Within r2SCAN, Hf3Rh4Al (P4/mmm, No. 123) is found to have a mean Bader basin volume (Hf) of 12.7 Å³, a mean Bader basin volume (Rh) of 20.9 Å³ and a mean Bader basin volume (Al) of 9.0 Å³.

Within r2SCAN, Y3NiSn3 (C2/m) is found to have a mean Bader basin volume (Y) of 17.6 Å³, a mean Bader basin volume (Ni) of 19.4 Å³ and a mean Bader basin volume (Sn) of 33.0 Å³.

Within r2SCAN, Li4MgRh3O8 (R-3m) is found to have a mean Bader basin volume (Li) of 3.0 Å³, a mean Bader basin volume (Mg) of 4.4 Å³, a mean Bader basin volume (Rh) of 11.3 Å³ and a mean Bader basin volume (O) of 12.2 Å³.

C16H20Mo6N6O22Zn (P-1, No. 2) was studied in r2SCAN+rVV10, where its mean Bader basin volume (Zn) equals 8.8 Å³, its mean Bader basin volume (Mo) equals 9.2 Å³, its mean Bader basin volume (C) equals 10.4 Å³, its mean Bader basin volume (O) equals 15.4 Å³, its mean Bader basin volume (N) equals 12.4 Å³ and its mean Bader basin volume (H) equals 4.1 Å³.

SrZnGe2 (Cmcm, No. 63) was studied in r2SCAN, where its mean Bader basin volume (Sr) equals 19.6 Å³, its mean Bader basin volume (Zn) equals 16.7 Å³ and its mean Bader basin volume (Ge) equals 26.1 Å³.

Within r2SCAN+U, Ba2La2Cu2Ti2O11 (P4/mmm, No. 123) is found to have a mean Bader basin volume (Ba) of 21.7 Å³, a mean Bader basin volume (La) of 17.2 Å³, a mean Bader basin volume (Cu) of 10.1 Å³, a mean Bader basin volume (Ti) of 6.7 Å³ and a mean Bader basin volume (O) of 12.3 Å³.

Within r2SCAN+rVV10, Rb6AgI5 (C2/m, No. 12) is found to have a mean Bader basin volume (Rb) of 31.3 Å³, a mean Bader basin volume (Ag) of 59.7 Å³ and a mean Bader basin volume (I) of 64.7 Å³.

Within r2SCAN+U+rVV10, Ca3Mn5Cl16 (Cm, No. 8) is found to have a mean Bader basin volume (Ca) of 12.8 Å³, a mean Bader basin volume (Mn) of 11.5 Å³ and a mean Bader basin volume (Cl) of 30.9 Å³.

Mn3C (P6322) was studied in r2SCAN, where its mean Bader basin volume (Mn) equals 12.1 Å³ and its mean Bader basin volume (C) equals 10.5 Å³.

Cs4HTeI (I4mm, No. 107) was studied in r2SCAN+rVV10, where its mean Bader basin volume (Cs) equals 41.3 Å³, its mean Bader basin volume (H) equals 16.9 Å³, its mean Bader basin volume (Te) equals 66.5 Å³ and its mean Bader basin volume (I) equals 63.2 Å³.

LiDySe2 (R-3m) was studied in r2SCAN, where its mean Bader basin volume (Li) equals 4.1 Å³, its mean Bader basin volume (Dy) equals 16.1 Å³ and its mean Bader basin volume (Se) equals 36.0 Å³.

Within r2SCAN, K2TlGaO4 (I-4, No. 82) is found to have a mean Bader basin volume (K) of 19.2 Å³, a mean Bader basin volume (Tl) of 19.8 Å³, a mean Bader basin volume (Ga) of 9.4 Å³ and a mean Bader basin volume (O) of 16.8 Å³.

NbV5Sn2 (P-4m2, No. 115) was studied in r2SCAN, where its mean Bader basin volume (Nb) equals 17.3 Å³, its mean Bader basin volume (V) equals 13.3 Å³ and its mean Bader basin volume (Sn) equals 22.9 Å³.

Within r2SCAN, Na2ZnSbH (P21/m, No. 11) is found to have a mean Bader basin volume (Na) of 10.7 Å³, a mean Bader basin volume (Zn) of 20.9 Å³, a mean Bader basin volume (Sb) of 52.4 Å³ and a mean Bader basin volume (H) of 16.2 Å³.

ScZrTi (P-6m2, No. 187) was studied in r2SCAN, where its mean Bader basin volume (Sc) equals 14.5 Å³, its mean Bader basin volume (Zr) equals 23.4 Å³ and its mean Bader basin volume (Ti) equals 26.4 Å³.

Rb3FeCl5 (I422) was studied in r2SCAN+U+rVV10, where its mean Bader basin volume (Rb) equals 27.3 Å³, its mean Bader basin volume (Fe) equals 13.2 Å³ and its mean Bader basin volume (Cl) equals 34.2 Å³.

Within r2SCAN, KEuPd4 (F-43m, No. 216) is found to have a mean Bader basin volume (K) of 16.1 Å³, a mean Bader basin volume (Eu) of 19.4 Å³ and a mean Bader basin volume (Pd) of 20.5 Å³.

Within r2SCAN, CePd2Ga (Pnma, No. 62) is found to have a mean Bader basin volume (Ce) of 20.5 Å³, a mean Bader basin volume (Pd) of 20.9 Å³ and a mean Bader basin volume (Ga) of 15.0 Å³.

Sr3Nb2O8 (R-3m, No. 166) was studied in r2SCAN, where its mean Bader basin volume (Sr) equals 17.2 Å³, its mean Bader basin volume (Nb) equals 11.1 Å³ and its mean Bader basin volume (O) equals 16.2 Å³.

Within r2SCAN, LaYNiCu (F-43m, No. 216) is found to have a mean Bader basin volume (La) of 22.5 Å³, a mean Bader basin volume (Y) of 17.0 Å³, a mean Bader basin volume (Ni) of 24.1 Å³ and a mean Bader basin volume (Cu) of 22.8 Å³.

CuMnAu2O6 (C2/c, No. 15) was studied in r2SCAN+U, where its mean Bader basin volume (Cu) equals 9.8 Å³, its mean Bader basin volume (Mn) equals 7.2 Å³, its mean Bader basin volume (Au) equals 15.9 Å³ and its mean Bader basin volume (O) equals 11.1 Å³.

Within r2SCAN+rVV10, C12H17NO4S (P21, No. 4) is found to have a mean Bader basin volume (C) of 7.6 Å³, a mean Bader basin volume (H) of 6.4 Å³, a mean Bader basin volume (O) of 17.1 Å³, a mean Bader basin volume (N) of 11.1 Å³ and a mean Bader basin volume (S) of 6.1 Å³.

β-Ti(H2PO4)(PO4) was studied in r2SCAN+rVV10, where its mean Bader basin volume (Ti) equals 6.7 Å³, its mean Bader basin volume (H) equals 1.8 Å³, its mean Bader basin volume (P) equals 2.8 Å³ and its mean Bader basin volume (O) equals 15.9 Å³.

Within r2SCAN, Ta2RhIrGe2 (Pm, No. 6) is found to have a mean Bader basin volume (Ta) of 14.5 Å³, a mean Bader basin volume (Rh) of 19.8 Å³, a mean Bader basin volume (Ir) of 22.6 Å³ and a mean Bader basin volume (Ge) of 17.2 Å³.